PBEsol on r2SCAN+rVV10 geometries run on a free-standing (-111) film of 6 cation layers cut from monoclinic (P21/c) ZrO2, bare, doped with 1 Nb for Zr and 1 N for O per 44 Å² cell, dopants in the second cation layer (remark: the same calculation in r2SCAN+rVV10 missed its lab check) finished: segregation energy relative to the film centre, negative if favourable = -0.154 eV per Nb